{"formula": "α-cristobalite SiO2(101) surface with 4.9 single silanols/nm²", "case": "etch step (*O)3HfF + HF(g) → (*O)2HfF2···*OH (HF adding across the Hf-O back bond; Hf in place of the reacting Si atom), 1.63 nm² slab model", "xc": "HSE06-D3(BJ)//r2SCAN+rVV10", "calculated HOMO–LUMO gap of the thin slab before the step, including surface states [eV]": 7.66, "HOMO level of the slab before the etch step (E_vac = 0) [eV]": -9.11, "lowest unoccupied level of the slab relative to the vacuum level before reaction [eV]": -1.45, "calculated energy gap Eg of the thin slab with its surface states at the transition state [eV]": 7.70, "calculated E_gap (thin slab, incl. surface states, products adsorbed) [eV]": 7.67}
{"formula": "Si(100)-(2×1), with one F on each dimer atom", "case": "etch step (*Ge)(*Si)(*SiF)SiF + HF(g) → (*Ge)(*SiF)SiF2 + *SiH (HF breaking the Si-Si back bond; Ge in place of one of the site's Si neighbours), 1.18 nm² cell", "xc": "HSE06-D3(BJ)//r2SCAN+rVV10", "remark": "its k-points omit Γ, so the gap may be too wide", "calculated HOMO–LUMO gap of the thin slab before the step, including surface states [eV]": 1.88, "HOMO level of the slab before the etch step (E_vac = 0) [eV]": -7.10, "lowest unoccupied level of the slab relative to the vacuum level before reaction [eV]": -5.21, "calculated energy gap Eg of the thin slab with its surface states at the transition state [eV]": 1.76, "calculated E_gap (thin slab, incl. surface states, products adsorbed) [eV]": 1.99}